(110)-oriented cubic MgZrZn₂ surface (space group #225), 20.7 Å thick film
functional: r2SCAN+D3(BJ)
γ_surf: 1.6 J m⁻²

Mg5Y (space group P4/mmm), (101) surface, 16.7 Å film
functional: HSE06 hybrid DFT
remark: doubtful: it includes the strain energy of another functional's geometry
γ_surf: 0.9 J m⁻²

(10-10)-oriented hexagonal Hf₆AuAs₂ surface (space group #189), 19.3 Å thick film
functional: MACE-MPA-0 (machine-learned potential)
γ_surf: 1.4 J m⁻²

CsMgTlTe2 (space group C2/m), (010) surface, 7.0 Å film
functional: AM05
remark: doubtful: it includes the strain energy of another functional's geometry
γ_surf: 0.3 J m⁻²

(110)-oriented tetragonal VPd surface (space group #123), 9.4 Å thick film
functional: HSE06 hybrid DFT
remark: doubtful: it includes the strain energy of another functional's geometry
γ_surf: 2.3 J m⁻²

(110)-oriented cubic ScRhCuAl surface (space group #216), 13.1 Å thick film
functional: DFT (PBEsol)
γ_surf: 1.5 J m⁻²

(110)-oriented monoclinic Hf₃Se₄ surface (space group #12), 13.7 Å thick film
functional: HSE06 hybrid DFT
remark: doubtful: it includes the strain energy of another functional's geometry
γ_surf: 0.8 J m⁻²

KTlCu2Cl4 (space group I222), (010) surface, 18.4 Å film
functional: r2SCAN meta-GGA
γ_surf: 0.2 J m⁻²

(010)-oriented orthorhombic Rh₂CoCu₂Al₅ surface (space group #38), 6.3 Å thick film
functional: HSE06 hybrid DFT
remark: doubtful: it includes the strain energy of another functional's geometry
γ_surf: 1.5 J m⁻²

(010)-oriented orthorhombic InGa₂N₂As surface (space group #44), 7.3 Å thick film
functional: vdW-DF3-opt2
γ_surf: 0.9 J m⁻²

(010)-oriented monoclinic FeTi₂Si₂ surface (space group #12), 5.6 Å thick film
functional: DFT (PBEsol)
γ_surf: 2.8 J m⁻²

(110)-oriented tetragonal Y₅NiAu₄ surface (space group #123), 7.5 Å thick film
functional: DFT-LDA
remark: doubtful: it includes the strain energy of another functional's geometry
γ_surf: 1.4 J m⁻²

MgSc2Fe (space group P4/mmm), (110) surface, 4.4 Å film
functional: HSEsol
remark: doubtful: it includes the strain energy of another functional's geometry
γ_surf: 1.1 J m⁻²

(110)-oriented orthorhombic ordered Ba₀.₅Ca₁.₅Ge surface (space group #26), 13.0 Å thick film
functional: r2SCAN meta-GGA
γ_surf: 0.7 J m⁻²

(11-20)-oriented rhombohedral Mg₃Ni₂In₂ surface (space group #166), 11.2 Å thick film
functional: rev-vdW-DF2
remark: doubtful: it includes the strain energy of another functional's geometry
γ_surf: 1.1 J m⁻²

(100)-oriented orthorhombic ordered Cd₀.₅Hg₀.₅S surface (space group #33), 3.6 Å thick film
functional: r2SCAN meta-GGA
γ_surf: 0.3 J m⁻²

(110)-oriented tetragonal MgAu₂Bi surface (space group #123), 4.8 Å thick film
functional: r2SCAN+D4
remark: doubtful: it includes the strain energy of another functional's geometry
γ_surf: 0.7 J m⁻²

(11-20)-oriented rhombohedral ordered In₀.₆Al₀.₄Sb surface (space group #160), 9.0 Å thick film
functional: r2SCAN meta-GGA
γ_surf: 0.5 J m⁻²

(10-10)-oriented hR24-WB₃ surface (space group #166), 7.5 Å thick film
functional: HSE06 hybrid DFT
remark: doubtful: it includes the strain energy of another functional's geometry
γ_surf: 3.9 J m⁻²

(110)-oriented tetragonal Fr₄TlBr₅ surface (space group #79), 16.0 Å thick film
functional: PET-MAD-S 1.6 (machine-learned potential)
γ_surf: 0.1 J m⁻²

Ti2VO6 (space group Pnnm), (010) surface, 9.9 Å film
functional: CHGNet 0.3.0 (machine-learned potential)
γ_surf: 0.5 J m⁻²

(101)-oriented tetragonal scheelite BiVO₄ surface (space group #88), 4.7 Å thick film
functional: DFT (PBEsol)
γ_surf: 0.3 J m⁻²

Au4Al (space group Cmmm), (010) surface, 19.5 Å film
functional: HSE06 hybrid DFT
remark: doubtful: it includes the strain energy of another functional's geometry
γ_surf: 1.0 J m⁻²

(110)-oriented cubic LiMoOsAl surface (space group #216), 8.5 Å thick film
functional: MS-PBEl
remark: doubtful: it includes the strain energy of another functional's geometry
γ_surf: 2.4 J m⁻²